Mg4Rh (space group Pbam) by r2SCAN → L* (CIELAB colour) 82, a* coordinate in CIELAB color space 0.00, CIELAB yellow-blue coordinate b* 3, chroma (C*ab) 3
Ba3Ag4Ge2 (space group C2/m) by r2SCAN → L* (CIELAB colour) 78, a* coordinate in CIELAB color space -2, CIELAB yellow-blue coordinate b* 22, chroma (C*ab) 22